[ωB97M(2)//PBE0-D3(BJ)] gaseous Mo(OiPr)4 (remark: a ground state's spin is unsure): energy of the singlet relative to the triplet = -4.4 kJ/mol
[PW6B95-D3(BJ)//ωB97X-D3(BJ)] gaseous MoF4 (remark: the singlet is spin-contaminated, so the true gap may be twice this): energy of the singlet relative to the triplet = 38.0 kJ/mol
[PW6B95-D3(BJ)//ωB97X-D3(BJ)] gaseous Mo(CH3)Cl3 (remark: the singlet is spin-contaminated, so the true gap may be twice this): energy of the singlet relative to the triplet = 35.1 kJ/mol
[ωB97M-V//ωB97X-D3(BJ)] gaseous Mo(CH3N(CH3)NH)Cl3 (remark: the singlet is spin-contaminated, so the true gap may be twice this): energy of the singlet relative to the triplet = 34.1 kJ/mol
[PBE0-D3(BJ)] gaseous RhHCl2 (remark: a ground state's spin is unsure): energy of the singlet relative to the triplet = 19.3 kJ/mol
[PW6B95-D3(BJ)//ωB97X-D3(BJ)] gaseous Mo(N(CH3)2)3(SiH3) (remark: a ground state's spin is unsure): energy of the singlet relative to the triplet = -5.1 kJ/mol
[r²SCAN-D4//ωB97X-D3(BJ)] gaseous Mo(SiH3O)(OH)F2 (remark: the singlet is spin-contaminated, so the true gap may be twice this): energy of the singlet relative to the triplet = 39.6 kJ/mol
[PBE0-D3(BJ)//ωB97X-D3(BJ)] gaseous MoOI2 (remark: the singlet is spin-contaminated, so the true gap may be twice this): energy of the singlet relative to the triplet = 28.3 kJ/mol
[PBE0-D3(BJ)//ωB97X-D3(BJ)] gaseous Mo(HCOO)(OH)F2 (remark: the singlet is spin-contaminated, so the true gap may be twice this): energy of the singlet relative to the triplet = 38.1 kJ/mol
[PBE0-D3(BJ)//ωB97X-D3(BJ)] gaseous RhOCl(PF3) (remark: the singlet is spin-contaminated, so the true gap may be twice this): energy of the singlet relative to the triplet = 25.6 kJ/mol
[PW6B95-D3(BJ)//ωB97X-D3(BJ)] gaseous IrO(acac)(CO), acac: acetylacetonate (remark: the singlet is spin-contaminated, so the true gap may be twice this; strong spin-orbit coupling is left out): energy of the singlet relative to the triplet = 25.2 kJ/mol
[r²SCAN-D4//ωB97X-D3(BJ)] gaseous Mo(C2H5)Cl3 (remark: the singlet is spin-contaminated, so the true gap may be twice this): energy of the singlet relative to the triplet = 52.5 kJ/mol